Calculated properties

At the HSE06@PBE level, wurtzite cadmium(II) sulfide (P6_3mc) shows a theoretical smallest direct gap of 2.126 eV. In experiments on CdS (P63mc), the band gap is 2.41 eV.
According to PBE+D4, ordered Mg0.2Hg0.8Se0.6Te0.4 (R3m) (remark: doubtful: it includes the strain energy of another functional's geometry) has a formation energy of -0.30 eV/atom.